BaSrLaO3 (C2/c) by TM (remark: doubtful: it includes the strain energy of another functional's geometry) → enthalpy of mixing ΔH_mix from the Immm end members Ba2LaO3 and Sr2LaO3 7.043 meV atom⁻¹